Computed values

[HSE06 ΔSCF on r2SCAN+rVV10 geometries] hydroxylated monoclinic ZrO2(-111), with 4.5 bridging OH per nm², surface Zr atom (bonded to 6 O, and to O of the adsorbate; 1.7 Å below the adsorbate-free surface's top heavy atom) beside intact adsorbed acetone, coverage 0.75 per nm² (remark: its lab check passed, but had no case like this; a bond of the surface opens; less sure for a transition metal in a compound): ΔBE(Zr 3d5/2) vs. the substrate peak = -0.12 eV